reaction CHC* → CH* + C* on Si-terminated C54-TiSi2(111) | optB88-vdW//rev-vdW-DF2 (remark: the same calculation in rev-vdW-DF2 missed its lab check; the surface itself rearranges) | activation barrier from the adsorbed reactant: 0.75 eV
amorphous HfO2 with 6.7 OH per nm², surface Hf atom (bonded to 6 O, and to O of the adsorbate; 3.3 Å below the adsorbate-free surface's top heavy atom) beside intact adsorbed CF3COOH, coverage 0.84 per nm² | r2SCAN ΔSCF on r2SCAN+rVV10 geometries (remark: its lab check passed, but had no case like this; one small patch, and a learned potential made the glass; its calibration, in a metal, may not carry over; at best metastable, as a reacted form is lower; a bond of the surface opens; less sure for a transition metal in a compound) | core-level Hf 4f7/2 binding energy (from the vacuum level of the adsorbate-free surface, calibrated to one measured line): 20.69 eV
P63mc 4H-SiC with 0.781% substitution of C by Ge (3.8×10²⁰ cm⁻³), r2SCAN cell dimensions of the dopant-free crystal, periodic neutral dopants, k site 4-fold coordinated by Si, local point group 3m, spin-orbit effects excluded | TASK on r2SCAN geometries (remark: not checked against measurements; another form is close in energy, and other methods may prefer it) | shift of the conduction band edge on doping (aligned at the host's cores): -0.004 eV | spectral weight kept by the conduction band edge: 96 % | share of the conduction band edge on Ge: 0.8 %
H-terminated Si(100)-(2×1), one H per surface dimer atom, reaction Si-H* + MoCp2H2 → Si-MoH(C5H5)2* + H2 (MoCp2H2 = bis(cyclopentadienyl)dihydridomolybdenum), 1.18 nm² supercell, gas pressure 10 Pa | transition-state theory on HSE06-D3(BJ)//r2SCAN+rVV10 (remark: r2SCAN+rVV10 missed its lab check on sticking probabilities; with estimated vibrations) | log10 of the net rate per site in s⁻¹, ignoring competing reactions (150 °C): -12.2 | log10 of the net rate per site in s⁻¹, ignoring competing reactions (250 °C): -10.0 | log10 of the net rate per site in s⁻¹, ignoring competing reactions (350 °C): -8.5 | log10 of the net rate per site in s⁻¹, ignoring competing reactions (450 °C): -7.4